DFT results

monoclinic PtSc6Se3S2 (#12); DFT (r2SCAN); Pt 5d PDOS at EF (states/eV/Pt atom) 0.11; Sc 3d PDOS at EF (states/eV/Sc atom) 0.82; Se 4p PDOS at EF (states/eV/Se atom) 0.077; S 3p PDOS at EF (states/eV/S atom) 0.039